Cs2ZrSe3 [Cmcm], p-type carriers by HSE06 + spin-orbit coupling => Seebeck coefficient α for a doping density of 1e+18/cm³ at 300 K 563 μV K⁻¹, Seebeck coefficient α for a doping density of 1e+19/cm³ at 300 K 366 μV K⁻¹, Seebeck coefficient α for a doping density of 1e+20/cm³ at 300 K 183 μV K⁻¹, Seebeck coefficient α for a doping density of 1e+21/cm³ at 300 K 42 μV K⁻¹
Pt9Cu3B5 [P-62m], free carriers (electrons) by r2SCAN + spin-orbit coupling (remark: The undoped crystal's own electrons and holes change the coefficient by 10 μV/K or more up to 10²¹ per cm³ at 300 K, up to 10²¹ at 600 K and up to 10²¹ at 900 K, and the second set's often at heavier doping and lower temperature too. Those values hang on the overlap, and on giving electrons and holes the same relaxation time. r2SCAN can close a real gap. HSE06 gives these bands no gap) => Seebeck coefficient α for a doping density of 1e+18/cm³ at 300 K -12 μV K⁻¹, Seebeck coefficient α for a doping density of 1e+19/cm³ at 300 K -12 μV K⁻¹, Seebeck coefficient α for a doping density of 1e+20/cm³ at 300 K -12 μV K⁻¹, Seebeck coefficient α for a doping density of 1e+21/cm³ at 300 K -13 μV K⁻¹
BaMnSnF6 [P3] by r2SCAN+U and HSE06 => max. longitudinal piezo coefficient e 1.06 C/m2, maximum d_33 over all directions 24.0 pC/N, maximum shear piezoelectric charge constant 47.2 pC/N, abs(d_h) 9.8 pC/N, maximum longitudinal g coefficient 119 mV m/N, maximum thickness-mode electromechanical coupling coefficient k_t² 7.2 %
Ta3AlC2 [P63/mmc] by r²SCAN => electron-phonon interaction constant λ_el-ph 0.08, relative contribution of the three lowest phonon branches to λ 21 %, superconducting transition temperature 0.00 K, T_c (anisotropic) 0.00 K, γ (with electron-phonon mass enhancement) 0.97 mJ/(K² mol of formula units), N_↑(E_F) + N_↓(E_F) 0.06 per eV per atom
Ti3O3N2 [Cm], at 300 K by r²SCAN => 3rd-order/2nd-order force ratio in percent for thermal displacements with classical statistics 13, four-phonon share of heat-carrying phonon scattering in per cent 6, percentage of lattice thermal conductivity from wave-like tunnelling 8
Ca3Ga2P4 [C2/c], p-type carriers by HSE06 + spin-orbit coupling => Seebeck coefficient α for a doping density of 1e+18/cm³ at 300 K 367 μV K⁻¹, Seebeck coefficient α for a doping density of 1e+19/cm³ at 300 K 181 μV K⁻¹, Seebeck coefficient α for a doping density of 1e+20/cm³ at 300 K 58 μV K⁻¹
TeSe2 [P-3m1], free carriers (electrons) by r2SCAN + spin-orbit coupling (remark: The undoped crystal's own electrons and holes change the coefficient by 10 μV/K or more up to 10¹⁸ per cm³ at 300 K, up to 10¹⁹ at 600 K and up to 10²⁰ at 900 K, and the second set's often at heavier doping and lower temperature too. Those values, of which some even have their sign reversed, hang on the gap, and on giving electrons and holes the same relaxation time. r2SCAN usually makes a gap too narrow. HSE06 gives these bands a gap of 0.15 eV) => Seebeck coefficient α for a doping density of 1e+18/cm³ at 300 K -61 μV K⁻¹, Seebeck coefficient α for a doping density of 1e+19/cm³ at 300 K -74 μV K⁻¹, Seebeck coefficient α for a doping density of 1e+20/cm³ at 300 K -46 μV K⁻¹
SbS2 [C2/m] by r2SCAN + spin-orbit coupling => Seebeck coefficient along the most conductive principal axis at 600 K without doping -153 μV K⁻¹, Seebeck coefficient along the most conductive principal axis at 900 K without doping -128 μV K⁻¹, thermoelectric power of the undoped crystal along its second-best conducting axis at 600 K 522 μV K⁻¹, thermoelectric power of the undoped crystal along its second-best conducting axis at 900 K 344 μV K⁻¹, intrinsic S at T = 600 K along the principal axis with the smallest σ -412 μV K⁻¹, intrinsic S at T = 900 K along the principal axis with the smallest σ -212 μV K⁻¹